First-principles data

tetragonal copper gallium iodide CuGaI4 [I-4, #82]; an optimally tuned hybrid (PBE-based); tuned SR EXX fraction 42.7 %; WF spread Ω for the orbital used to tune the hybrid 2.33 Å²
monoclinic CdP2O6 [C2/c, #15]; an optimally tuned hybrid (PBE-based); tuned SR EXX fraction 37.5 %; WF spread Ω for the orbital used to tune the hybrid 1.02 Å²
orthorhombic LuTeBr [Pmmn, #59]; an optimally tuned hybrid (PBE-based); tuned SR EXX fraction 32.7 %; WF spread Ω for the orbital used to tune the hybrid 3.34 Å²
chalcopyrite InLiTe2 [I-42d, #122]; an optimally tuned hybrid (PBE-based); tuned SR EXX fraction 35.4 %; WF spread Ω for the orbital used to tune the hybrid 2.87 Å²
Zn2P2S6 [C2/m]; an optimally tuned hybrid (PBE-based); tuned SR EXX fraction 28.1 %; WF spread Ω for the orbital used to tune the hybrid 2.18 Å²
ZrRhSb [F-43m]; an optimally tuned hybrid (PBE-based); tuned SR EXX fraction 15.9 %; WF spread Ω for the orbital used to tune the hybrid 4.74 Å²
cubic magnesium osmium hydride Mg2OsH6 [Fm-3m, #225]; an optimally tuned hybrid (PBE-based); tuned SR EXX fraction 20.2 %; WF spread Ω for the orbital used to tune the hybrid 1.88 Å²
orthorhombic Mo3O2S7 [Amm2, #38]; an optimally tuned hybrid (PBE-based); tuned SR EXX fraction 4.4 %; WF spread Ω for the orbital used to tune the hybrid 4.12 Å²